First-principles data

According to SevenNet-l3i5 (machine-learned potential), CdZnSSe (#25) ((010) in-plane biaxial strain of +2%) has a strain energy of 5.363 meV atom⁻¹ and a mean in-plane stress σ∥ (positive = tensile) of 1.723 GPa.

According to GFN1-xTB (tight binding), w-boron monoarsenide (+2.4% biaxial (0001) strain at constant perpendicular cell length) has a strain energy of 18.50 meV atom⁻¹ and a mean in-plane stress σ∥ (positive = tensile) of 8.925 GPa.

At the SevenNet-l3i5 (machine-learned potential) level, TaNbO5 (#11) ((001) in-plane biaxial strain of +2.4%) shows a strain energy of 18.08 meV atom⁻¹ and a mean in-plane stress σ∥ (positive = tensile) of 8.149 GPa.

According to PET-MAD-S 1.6 (machine-learned potential), a sheet of B2PN (+0.8% uniaxial strain along a shortest lattice vector) has a strain energy of 0.880 meV atom⁻¹ and a uniaxial stress as force per unit width (positive for tension) of 1.103 N/m.

According to rigid-ion Morse (force field), ordered Mg0.5Zn0.5O (#123) (ε_[100] = +1%, uniaxial) has a strain energy of 0.767 meV atom⁻¹ and a uniaxial stress (+ tensile, − compressive) of 2.626 GPa.

At the Stillinger-Weber (force field) level, ordered ZnTe0.75S0.25 (#8) (ε_[010] = +1%, uniaxial) shows a strain energy of 0.647 meV atom⁻¹ and a uniaxial stress (+ tensile, − compressive) of 0.784 GPa.

According to GFN1-xTB (tight binding), CoNiSi4 (#123) ((001) in-plane biaxial strain of -2.4%) has a strain energy of 3.965 meV atom⁻¹ and a mean in-plane stress σ∥ (positive = tensile) of -2.025 GPa.

According to PET-OMAD-S (machine-learned potential), Sr2HfTiO6 (#123) ((001) in-plane biaxial strain of +2%) has a strain energy of 11.38 meV atom⁻¹ and a mean in-plane stress σ∥ (positive = tensile) of 6.875 GPa.